Computed values

rev-vdW-DF2 with HSE06 band edges run on CuAu-ordered Ga0.5Al0.5As (space group P-4m2), P on the Al site, chemically ordered alloy, elemental reservoirs (Δμi = 0 for all species) (remark: not checked against measurements) finished: defect formation energy at mid-gap = 2.71 eV, energetically most favorable charge state, Fermi level halfway between VBM and CBM = 1 e
rev-vdW-DF2 with HSE06 band edges run on beta-molybdenum disilicide, P interstitial, Δμi = 0 for all elements, relative to the elemental phases (remark: an unsure finite-size correction; a lower state may be missing; not checked against measurements) finished: defect formation energy at mid-gap = 6.77 eV, energetically most favorable charge state, Fermi level halfway between VBM and CBM = -1 e